Computed values

- Bi$_{3}$Sc$_{2}$SbTe$_{9}$ in Cm: LDA (remark: doubtful: it includes the strain energy of another functional's geometry) formation energy -0.50 eV/atom
- CaZnGa3 in I4mm, (100) surface, 4.1 Å film: r²SCAN+SOC surface energy 0.91 J/m2
- YAuBi2 in C2/m, Pt substituting for Au, 1 in 8: LDA density of states within about 0.4 eV of the Fermi level 0.457 states/eV per atom
- titanium(IV) oxide in I4/m: HSE06 calculated widest gap near the Fermi level 3.117 eV, calculated gap between filled and empty levels 3.117 eV; vs experiment: TiO2 (phase not stated): band gap 3.0 eV (bulk)